formula; symmetry; system; experimental value; method; remark; result
Sb2TeSe2; P-3m1, No. 164; temperature: 600, bands: hse06, carriers: holes, doping: 19; -; strained cells' stresses (r2SCAN+rVV10); -; input longitudinal modulus for the AMSET calculation 56 GPa
MgZnSb4; F222; -; -; r2SCAN+rVV10; -; B_0 38 GPa
SrLa2Nb2WO12; C2/c; -; -; HSE06; -; calculated E_g 5.56 eV
Be2AlPN4; Pc; -; -; HSE06; -; volume per atom 8.4 Å³/atom
IrSbSe; Pmn21, No. 31; -; -; r²SCAN; -; calculated E_g 0.39 eV
Sc5GaGe2; Cmcm, No. 63; -; -; r²SCAN; -; volume per atom 20.4 Å³/atom
ZnSc9N10; P-3m1, No. 164; -; -; r2SCAN, with a core hole; -; "average Sc 2p3/2 core-electron binding energy (CEBE) in the core-hole approach 397.84 eV; largest Sc 2p3/2 core-level shift between any two sites 0.89 eV"
HfO2; C2/m, No. 12; -; HfO2 (phase not stated): formation enthalpy = -1113 kJ/mol (298 K); PBE0; -; heat of formation -3.58 eV per atom
BeTiGeO5; Pnma, No. 62; -; -; r²SCAN; -; "ρ_calc 4.42 g cm⁻³; energy relative to competing phases 184 meV per atom; E_coh per atom 5.82 eV per atom"
ZnGa3Ge2Te2; C2, No. 5; -; -; r2SCAN+rVV10; -; B_0 54 GPa
(001) Cr3SiB4 surface; Pmmm, No. 47; -; -; r²SCAN; -; work function φ 4.84 eV
AlSbO4; Cmmm, No. 65; temperature: 300; -; Boltzmann equation in PET-MAD, on a structure that the potential relaxed and DFT didn't; -; "average κ_L at room temperature (MLIP, BTE) 41.46 W m⁻¹ K⁻¹; κ_ph at room temperature along the most thermally conductive direction, from the BTE using a machine learning potential (MLP) 53.31 W m⁻¹ K⁻¹; MLIP-BTE phonon thermal conductivity at room temperature, minimised over all directions 25.99 W m⁻¹ K⁻¹; highest-to-lowest directional ratio of lattice thermal conductivity κ_l at room temperature obtained by solving the BTE with a machine learning potential (MLP) 2.05; mean lattice contribution to the thermal conductivity at room temperature with all elements monoisotopic (Boltzmann equation, machine-learnt potential) 41.88 W m⁻¹ K⁻¹; MLIP-BTE average phonon linewidth normalized by frequency at room temperature 0.79 %"
CsNaGa2Sb8; Pmn21, No. 31; -; -; r2SCAN+rVV10; -; calculated E_g 0.60 eV
(100) Hf2TaPt6 surface; Cmcm, No. 63; -; -; r²SCAN; -; surface formation energy 2.03 J/m²
Rb3Au3Zn4; P-3m1, No. 164; -; -; LDA; -; volume per atom 27.8 Å³/atom
Sc2Mg12N3; P-3m1, No. 164; -; -; PBEsol; -; magnetic moment per atom 0.00 μB per atom
CuGaGe2P4; I-42m, No. 121; -; -; HSE06; -; "calculated minimum direct energy gap 0.94 eV; ρ_calc 4.29 g cm⁻³; energy relative to competing phases 18 meV per atom"
CaMnSb3; Pbcm; -; -; r²SCAN; -; magnetic moment per atom 0.00 μB per atom
FeCo2Si6; Cmcm; -; -; r²SCAN; -; "ratio of the second-largest to the largest principal plasma energy 0.65; solar absorptance of a flat surface 50 %; light transmittance τ_v of a layer of thickness 10 nm under daylight illumination 44 %; quasi-static Q_LSPR (−ε_1/ε_2) at 555 nm 0.00; reflectance R at λ = 555 nm 34 %; polarization-dependent reflectance difference (555 nm) 7 points"
La6BiS7; R3, No. 146; -; -; r²SCAN; -; heat of formation -2.28 eV per atom
(100) BeTe surface; P42/mnm, No. 136; -; -; r²SCAN; -; surface formation energy 0.27 J/m²
MgPdSn; R-3m; (0001) surface, another cut; -; r²SCAN; -; work function φ 3.52 eV
zircon-type BiVO4; -; -; -; G₀W₀@r2SCAN (with r2SCAN's spin-orbit coupling added); -; "calculated G0W0+SOC direct band gap 3.95 eV; calculated energy of the minimum direct gap above E_g in G₀W₀ with SO coupling 0.00 eV"
ZnBe3Te4; C2; -; -; r²SCAN; -; B_0 57 GPa
B2CN; Pmma; -; -; r²SCAN; -; "spin polarization P of the electric current (P < 0 for minority spin) 0.00 %; minimum plasma energy ħω_p over all directions 1.14 eV; max. eigenvalue of the ω_p tensor 7.22 eV; resistivity–mean free path product 16.2 10⁻¹⁶ Ω m²; best-axis resistivity scaling figure of merit ρ_0 × λ 10.4 10⁻¹⁶ Ω m²; highest ρλ among the transport axes 298.6 10⁻¹⁶ Ω m²"
Ni5O8; P-1; -; -; r2SCAN+U; the magnetic order is undecided; magnetic moment per atom 0.31 μB per atom
GaGeNbO6; P-421m, No. 113; -; -; HSE06; -; magnetic moment per atom 0.00 μB per atom
ZrMo2O8; P-31c; -; ZrMo2O8 (monoclinic, C2/c): density = 4.771 g/cm³ (powder, X-ray density, X-ray diffraction); r2SCAN+rVV10; -; "ρ_calc 4.05 g cm⁻³; energy relative to competing phases 29 meV per atom; E_coh per atom 6.24 eV per atom"
Rb3KBa4Ti4Nb4O24; R3m, No. 160; -; -; PBEsol; -; "maximum longitudinal piezoelectric stress coefficient 7.42 C/m²; maximum longitudinal piezoelectric voltage coefficient 115.0 mV m/N; d_h 26.4 pC/N; maximum electromechanical coupling coefficient k_t² 51.4 %; lowest principal piezoelectric d coefficient (E ∥ polar axis) 6.5 pC/N; max. thickness-shear k² 89.2 %"
TlNbO2F2; P31m, No. 157; -; -; r2SCAN+rVV10; -; "modulus of rigidity (G) 19 GPa; Young's modulus 49 GPa"
ScZr2; P63/mmc, No. 194; -; -; r²SCAN; -; volume per atom 23.9 Å³/atom
Ba4Ni3O9; P321, No. 150; -; -; r2SCANh; the magnetic order is undecided; magnetic moment per atom 0.12 μB per atom